Calculated properties

compound	space group	case	functional	result
ScInAl2N4	P3m1	-3% uniaxial deformation along [0001]	DFT (PBEsol)	frequency of the lowest Γ-point optical mode (negative values denote imaginary frequencies) 87.77 cm-1; relative permittivity ε_r (electronic contribution, averaged over directions) 5.905; long-wavelength refractive index n_∞ averaged over polarisation directions 2.430
In4BP2As3	R3m	-	PET-OMAD-S (machine-learned potential)	frequency of the lowest Γ-point optical mode (negative values denote imaginary frequencies) 31.21 cm-1
CaTl2Po4	I4/mmm	-	PET-MAD-S 1.6 (machine-learned potential)	frequency of the lowest Γ-point optical mode (negative values denote imaginary frequencies) -28.92 cm-1
Cd3BaO4	Cmmm	-	MACE-MPA-0 (machine-learned potential)	frequency of the lowest Γ-point optical mode (negative values denote imaginary frequencies) -125.0 cm-1